Simulation summary

We ran r2SCANh on YMg3Sb5Se6S6 [No. 8] and found that its calculated band gap is 2.15 eV. We ran r2SCAN+rVV10 on BaSnSb2 [No. 122] and found that its net magnetic moment is 0.00 μB per atom. When Rb2BaSnTe4 [No. 19] is calculated with r2SCAN+rVV10, the net magnetic moment is 0.00 μB per atom. When Au2GaAlO4 [P-3m1] is calculated with r²SCAN, the calculated band gap is 0.58 eV.